HSE06 hybrid DFT gives fluorine incorporated in place of oxygen in the amorphous InGaZnO4 network (averaged across sites) (remark: a learned potential made the glass; not checked against measurements; a lower hop is often missed; one hop doesn't show how mobile it is; the sites that gave a value needn't be typical) a smallest single-hop migration energy barrier for F at charge +1 of 1.82 eV.